Calculated properties

crystal	symmetry	case	functional	remark	result
La2Mg(110) surface	P4/mmm, no. 123	t_film = 5.3 Å	SG4	-	density of states within about 0.2 eV of the Fermi level 1.741 states/eV per atom
Al2PdPt8(001) surface	C2/m, no. 12	t_film = 11.9 Å	r2SCAN+SOC	-	density of states within about 0.2 eV of the Fermi level 0.782 states/eV per atom
V(001) surface	Pm-3n, no. 223	t_film = 11.2 Å	WC	-	density of states within about 0.2 eV of the Fermi level 1.507 states/eV per atom
Ga6NiCo5(010) surface	Cmmm, no. 65	t_film = 6.0 Å	SOGGA	-	density of states within about 0.2 eV of the Fermi level 0.796 states/eV per atom; largest spin moment on one atom 0.001 μB
Pt2GdSi2(100) surface	P4/nmm, no. 129	t_film = 4.2 Å	BEEF-vdW	-	density of states within about 0.2 eV of the Fermi level 0.755 states/eV per atom; spin polarisation near the Fermi level -19.79 %; largest spin moment on one atom 6.724 μB
HfTaS3Se	Pm	sheet, 1 layer	HSEsol	doubtful	density of states within about 0.2 eV of the Fermi level 0.311 states/eV per atom
In4PtSr(110) surface	Cmcm, no. 63	t_film = 4.4 Å	r2SCAN	-	density of states within about 0.2 eV of the Fermi level 0.644 states/eV per atom
V4C2PS	P-6m2, no. 187	-	LDA	-	density of states within about 0.2 eV of the Fermi level 0.561 states/eV per atom
ordered Hf0.5Ti0.5Ni(010) surface	P21/m, no. 11	t_film = 7.9 Å	MS1	-	density of states within about 0.2 eV of the Fermi level 0.846 states/eV per atom
Pt2MnSc	I4/mmm, no. 139	-	r2SCAN	-	density of states within about 0.2 eV of the Fermi level 0.334 states/eV per atom; mean Fermi velocity 6.272 10⁵ m/s; spin polarisation near the Fermi level -20.30 %; largest spin moment on one atom 4.233 μB
HfTa2Mn3	-	(110) film, about 9 Å thick, with Fe for the outermost Mn	PBEsol	-	density of states within about 0.2 eV of the Fermi level 0.917 states/eV per atom; spin polarisation near the Fermi level -30.22 %; largest spin moment on one atom 0.733 μB
ordered Ba0.8Sr0.2Zn(110) surface	P4/mmm, no. 123	t_film = 11.2 Å	r2SCAN+SOC	-	density of states within about 0.2 eV of the Fermi level 0.933 states/eV per atom
Mo2Si3C5	Imm2, no. 44	-	LDA	-	density of states within about 0.2 eV of the Fermi level 0.407 states/eV per atom
4H-Ag(11-20) surface	P63/mmc, no. 194	t_film = 4.3 Å	HSE06	doubtful	density of states within about 0.2 eV of the Fermi level 0.388 states/eV per atom
SrAuBi	P-6m2	(11-20) surface, 7.2 Å film	HSE06	-	density of states within about 0.2 eV of the Fermi level 0.188 states/eV per atom
MoTa5	Cmmm, no. 65	-	LDA	-	density of states within about 0.2 eV of the Fermi level 1.126 states/eV per atom
NiV2Se4	C2/m	-	HISS	-	density of states within about 0.2 eV of the Fermi level 0.239 states/eV per atom
Zn3Mg4(0001) surface	P63/m, no. 176	t_film = 6.9 Å	r2SCAN	-	density of states within about 0.2 eV of the Fermi level 0.326 states/eV per atom
BaZn2InSn	-	(100) film, about 9 Å thick (on the ordered crystal's own axes)	vdW-DF-C09	doubtful	density of states within about 0.2 eV of the Fermi level 0.387 states/eV per atom
ordered Mg0.8Zn0.2Y(110) surface	P4/mmm, no. 123	t_film = 10.3 Å	PBEsol	-	density of states within about 0.2 eV of the Fermi level 1.296 states/eV per atom
Sn2In6Mg(10-10) surface	P-3m1, no. 164	t_film = 9.0 Å	LDA	doubtful	density of states within about 0.2 eV of the Fermi level 0.309 states/eV per atom
WSi	-	film, in (101) orientation,, thickness ≈ 11 Å	PBEsol	-	density of states within about 0.2 eV of the Fermi level 0.352 states/eV per atom
PdNb	-	film, in (101) orientation,, around 9 Å thick, {111} surface in the parent cubic setting, substitutional Mn on the outermost Nb sites	PBEsol+SOC	-	density of states within about 0.2 eV of the Fermi level 0.950 states/eV per atom; largest spin moment on one atom 3.858 μB; largest orbital moment on one atom, in size 0.009 μB
Co5Pd	P4/mmm	-	PBEsol	-	density of states within about 0.2 eV of the Fermi level 1.129 states/eV per atom; spin polarisation near the Fermi level -72.82 %; shear modulus (Hill average) 101.5 GPa; Young's modulus (Hill average) 265.5 GPa; elastic constant C11 397.8 GPa; elastic constant C12 95.77 GPa
Al3Ir2Mn	P4/mmm, no. 123	-	r2SCAN	-	density of states within about 0.2 eV of the Fermi level 0.289 states/eV per atom; spin polarisation near the Fermi level -18.87 %; largest spin moment on one atom 3.023 μB
Zr4InGeN2	P-6m2	(11-20) surface, 4.9 Å film	r2SCAN	-	density of states within about 0.2 eV of the Fermi level 0.666 states/eV per atom
CuInSn2	P4/mmm	(110) surface, 11.3 Å film	r2SCAN	-	density of states within about 0.2 eV of the Fermi level 0.453 states/eV per atom
Bi2Sc2Sr2S	I4/mmm, no. 139	-	HSE06	-	density of states within about 0.2 eV of the Fermi level 0.976 states/eV per atom
Sc3Se2S(001) surface	Immm, no. 71	t_film = 17.1 Å	HISS	-	density of states within about 0.2 eV of the Fermi level 0.359 states/eV per atom
SnNi2LaP	-	film, in (100) orientation,, around 11 Å in thickness, indices relative to the ordered structure's axes, outermost La exchanged for Y	WC	-	density of states within about 0.2 eV of the Fermi level 0.699 states/eV per atom
ZnSc3N(110) surface	Cmcm, no. 63	t_film = 9.4 Å	HISS	-	density of states within about 0.2 eV of the Fermi level 0.531 states/eV per atom
Zn2Ni6Ge	-	film, in (10-10) orientation,, around 12 Å in thickness, indices relative to the ordered structure's axes, outermost Ni exchanged for Pt	HISS	-	density of states within about 0.2 eV of the Fermi level 0.412 states/eV per atom